Calculated properties

Within HSE06@PBE, a sheet of Hf2S3Se (+3% uniaxial strain in its plane, at right angles to a shortest lattice vector) is found to have an electron affinity of 4.65 eV.
A two-dimensional structure of GeTe was studied in optB88-vdW, where its electron affinity equals 3.34 eV.
Within GGA-PBEsol, a two-dimensional structure of MnI2 (remark: not the ground state) is found to have an electron affinity of 4.40 eV.
A two-dimensional structure of Sb2AsPSe8 was studied in LDA, where its electron affinity equals 4.99 eV.
Within r²SCAN, a two-dimensional structure of Ge2BiSb3Te8 (remark: doubtful) is found to have an electron affinity of 4.14 eV.
A two-dimensional structure of WSSe was studied in HSE06 (remark: doubtful), where its electron affinity equals 3.95 eV.
Within PW91, a two-dimensional structure of SnZnSSe (uniaxial strain of +1% in the sheet plane, transverse to the shortest primitive vector) (remark: doubtful) is found to have an electron affinity of 4.71 eV.
Within r²SCAN, a two-dimensional structure of Mg2Br3F (remark: doubtful) is found to have an electron affinity of 3.54 eV.
Within HSE03, a two-dimensional structure of PbSe is found to have an electron affinity of 3.04 eV.
A sheet of MoS2 was studied in revPBE, where its electron affinity equals 4.20 eV.
A two-dimensional structure of WMoS4 (uniaxially strained in-plane by +1.5%, normal to a shortest lattice vector, remaining dimensions unchanged) was studied in GGA-PBE, where its electron affinity equals 4.11 eV.
A two-dimensional structure of Sb2S3 (uniaxial strain of +2% in the sheet plane, transverse to the shortest primitive vector) was studied in GGA-PBEsol, where its electron affinity equals 4.22 eV.